First-principles data

monoclinic Cu2HgSnSe3Te (Cm) was studied in r2SCAN+D3(BJ)-ATM, where its ΔE_f equals -0.3 eV atom⁻¹.
As measured, NbNi (amorphous) has a Young's modulus of 132 GPa (298 K). tetragonal NbNi (P4/mmm) was studied in PET-OMat-S (machine-learned potential), where its polycrystalline shear modulus in the Voigt-Reuss-Hill approximation equals 52.33 GPa, its VRH Young's modulus equals 143.0 GPa, its elastic stiffness coefficient c11 equals 310.9 GPa, its elastic stiffness coefficient c12 equals 103.9 GPa, its elastic stiffness coefficient c13 equals 124.3 GPa and its elastic stiffness coefficient c33 equals 277.4 GPa.